{"formula": "p(2×2) asymmetric-dimer reconstruction of bare Si(100)", "case": "etch step (*Si)2(*SiBr)SiBr → the surface without it + SiBr2(g) (SiBr2 leaving, with its neighbour's Br; once the site has reacted with 1 Br2), 1.18 nm² cell", "xc": "r²SCAN+rVV10", "remark": "for the first to leave a perfect terrace", "zero-point vibrational energy correction to the reaction energy, final state the separated products [eV]": -0.12}
{"formula": "clean GaN(0001)-2×2 with Ga adatoms", "case": "reaction SiH4(g) → SiH3* + H* (dissociative adsorption; SiH3 goes to the Ga adatom and H to the Ga rest atom) at an adatom and the nearest rest atom (bare Ga and bare Ga), 1.05 nm² cell", "xc": "r²SCAN+rVV10", "remark": "other bonds change too; the product isn't quite the equation's", "ΔE_ZPE of the product state, referenced to the separated reactants [eV]": 0.01}